First-principles data

According to rVV10, Sn₂NbS₆ in No. 148 has a lowest optical-branch frequency at the BZ center (negative for an imaginary mode) of -102.6 cm⁻¹. At the PBEsol level, InAlSc₄Si₄ in No. 83 shows a R(589 nm) of 52.96 %, a n at 589 nm of 3.963, an optical extinction coefficient at a wavelength of 589 nm of 3.011, a n at 193 nm of 1.427 and an optical extinction coefficient at a wavelength of 193 nm of 2.657. At the GLLB-SC level, SnGa₂MgN₄ in No. 25 (-3.6% uniaxial strain along [010]) shows a calculated direct gap Eg,dir of 1.807 eV. According to HSE06, D022 vanadium trialuminide has a calculated energy band gap of 0.00 eV. According to LDA, ZrSnTiS₆ in No. 163 has a calculated direct gap Eg,dir of 0.536 eV. At the LDA level, CrCo2PdN in P4/mmm shows a magnetic moment per atom of 0.55 μ_B/atom. According to LDA, CuMgO₂ in No. 107 has an elastic stiffness c44 of -11.05 GPa. According to HSE06, CoCuIn in I4mm (at 4 GPa) has a calculated energy band gap of 0.00 eV. At the AM05 level, NbRb₂Br₆ in No. 225 shows a heat of formation of -1.53 eV/atom. According to GW (G₀W₀@PBE), α-CsPbI3 in Pm-3m has a calculated direct gap Eg,dir of 2.064 eV. At the PBEsol level, Li3NbO4 in I4/mmm shows a Hill shear modulus of 99.31 GPa, a Hill-averaged Young's modulus of 231.8 GPa, an elastic stiffness c11 of 362.3 GPa, an elastic stiffness c12 of 86.14 GPa and an elastic stiffness c13 of 49.32 GPa. According to LDA, In₃TeSeS₂ in No. 2 (P-1 order with 60% unlike pairs) has a density of states within about 0.4 eV of the Fermi energy of 0.224 states/eV per atom. At the HSE06 level, C₄H₇I₂NTe₂ in No. 9 (+3.6% uniaxial strain along [001]) shows a calculated energy band gap of 2.76 eV. According to vdW-DF-C09, AuFe₄Ta in No. 216 has a calculated energy band gap of 0.00 eV. At the PBEsol+DMFT level, VZrHfN₂ in No. 8 shows a maximum PM-phase persistent d-shell moment of 0.261 μ_B, a largest instantaneous d-shell magnetic moment of 1.803 μ_B and a quasiparticle mass renormalisation of 1.227. At the r²SCAN level, RuNi3SiGe in P-6m2 shows a heat of formation of -0.23 eV/atom. At the PET-MAD-S 1.6 (machine-learned potential) level, Ga₂ZnCuIr₄ in No. 123 shows a heat of formation of -0.29 eV/atom. At the r²SCAN level, Cr₄SrSe₈ in No. 166 (no spin) shows a volume of 23.2 Å^3/atom. According to r²SCAN, FeLaSi₃ in No. 107 (-4.5% uniaxial strain along [110], other dimensions held) (remark: doubtful) has a strain-induced change in total energy of 25.26 meV/atom. At the PET-OMat-S (machine-learned potential) level, Mo₂RuSi₂ in No. 12 (remark: without LO-TO splitting) shows a highest-frequency Γ mode without LO–TO splitting of 469 cm⁻¹. According to r²SCAN, Mg2Pd6B in Fm-3m (-1.5% uniaxial strain along [110]) has a density of states within about 0.2 eV of the Fermi energy of 0.294 states/eV per atom, a strain-induced change in total energy of 1.756 meV/atom and a uniaxial stress (+ tensile, − compressive) of -2.577 GPa. According to PET-OMat-S (machine-learned potential), WLi₄Cs₂O₆ in No. 164 (remark: without LO-TO splitting) has a highest-frequency Γ mode without LO–TO splitting of 742 cm⁻¹. At the r²SCAN level, BaPO3 in Fm-3m shows a mh* (harmonic average over directions) of 0.793 m_e. At the r2SCAN+D3(BJ) level, C6H4Br2O2S in Pc shows a unit-cell parameter a of 3.964 Å, a lattice parameter b of 11.16 Å, a unit-cell edge length c of 9.711 Å, a density of 2.456 g/cm^3, an average nearest-neighbor distance of 1.342 Å and an angle between the a and c axes of the conventional cell of 109.2 °.